* CsRbBr$_{2}$F$_{2}$ (I4mm), Ba$_{\mathrm{Rb}}$ center, 1-in-5 replacement: r2SCAN+D3(BJ)-ATM substitution energy -3.07 eV
* TiCrN$_{2}$ (P-3m1), In$_{\mathrm{Cr}}$ center (site 2 of 2), 1-in-12 replacement: PBEsol (remark: not the ground state) substitution energy 2.43 eV
* HfAuAg (P4/nmm), Ga substituting for Au, 1 in 8: MS-B86bl (remark: doubtful: it includes the strain energy of another functional's geometry) substitution energy 0.61 eV
* MgWPt2 (P4/mmm), Ag substituting for Mg, 1 in 8: SevenNet-l3i5 (machine-learned potential) substitution energy 0.91 eV
* enargite Cu$_{3}$AsS$_{4}$, B$_{\mathrm{As}}$ center, 1-in-4 replacement: MACE-MPA-0 (machine-learned potential) substitution energy -0.56 eV
* Rb2MnSe2 (Ibam), K at the Rb position, site fraction 1/12: HSE06 (remark: not the ground state) substitution energy 0.01 eV
* zinc-blende GaAs (F-43m), Sb substituting for Ga, 1 in 16: SevenNet-0+D3(BJ) (machine-learned potential) substitution energy 1.29 eV
* Ti$_{5}$Pt$_{3}$Ni$_{2}$Ge$_{5}$ (C2), In$_{\mathrm{Ge}}$ center (site 1 of 3), 1-in-10 replacement: PBEsol substitution energy 1.52 eV